Simulation summary

With transition-state theory on rev-vdW-DF2//r2SCAN+rVV10 (no better than guessing on published processes), we obtain for the initial uptake of (ethylcyclopentadienyl)(pyrrolyl)ruthenium after the inhibitor (dimethylamino)trimethylsilane (100 Pa; a layer with a one-molecule gap in each cell wherever it stays, which leaves SiOCH with none) on bare Ru(0001) versus methylated amorphous SiO2 (a model of SiOCH), with 2.8 Si-CH3 and 1.4 OH per nm² (precursor pressure at the surface 10 Pa) (remark: this method missed its lab check on sticking probabilities; first steps on ideal surfaces, not a film's selectivity; one patch of a glass that a learned potential made; the limits are for a further step that takes 1 s or no time; the slab may have a lower form; this approach missed its lab check on selectivity; uptake on Ru(0001) may be too high) a lower limit of log10 of the uptake-rate ratio Ru(0001)/SiOCH at 350 °C of 7.2 and an orders of magnitude by which uptake on Ru(0001) is faster than on SiOCH at 350 °C, upper limit of 9.0.